Compound  Symmetry  System  Functional  Remark  Result
LaRh6Ge3As  P-6m2  Pb substituting for Ge, 1 in 9  r²SCAN  -  average DOS within approximately ±0.4 eV of the Fermi level 0.388 states/eV per atom
Au3SnSb2  I4/mmm  -  r²SCAN  -  average DOS within approximately ±0.4 eV of the Fermi level 0.417 states/eV per atom
cubic SrPdSi  P2_13, no. 198  -  SCAN+rVV10  doubtful: it includes the strain energy of another functional's geometry  ΔEf -0.84 eV per atom
CoAg3Cu2  C2/m  (100) surface, 4.1 Å film  HSE06  doubtful: it includes the strain energy of another functional's geometry  E_surf 1.07 J m-2
monoclinic Ag7In3 (100)  C2/m, no. 12  14.6 Å film  BEEF-vdW  doubtful: it includes the strain energy of another functional's geometry  E_surf 0.60 J m-2
hexagonal ScCuIn (11-20)  P6_3/mmc, no. 194  9.0 Å film  r2SCAN+SOC  doubtful: it includes the strain energy of another functional's geometry  E_surf 1.44 J m-2
Co2Ga2Ge  P-3m1  (10-10) surface, 6.8 Å film  PBEsol  -  E_surf 1.96 J m-2
tetragonal Mg4RhNi (110)  P4/mmm, no. 123  6.6 Å film  HSEsol  doubtful  average DOS within approximately ±0.2 eV of the Fermi level 0.453 states/eV per atom
monoclinic ordered Cd0.25Zn0.75S0.25Te0.75  Pm, no. 6  Cd-site Au, 1 in 4  HSE06  -  calculated largest gap near EF 1.715 eV; calculated occupied-unoccupied gap 0.000 eV
HgZn3S4  R3m  neutral S vacancy (site 4 of 8), 48-atom cell, from the pure elements  PBEsol  -  E_form 3.78 eV
monoclinic MgMnBi2S4Cl2  C2/m, no. 12  neutral S vacancy (4-fold site), 30-atom cell, from the pure elements  PET-OMat-S (machine-learned potential)  not the ground state  E_form 1.85 eV
tetragonal ScAgTe2 (001)  P-42_1m, no. 113  4.6 Å film  r2SCAN+D3(BJ)  -  EA 4.04 eV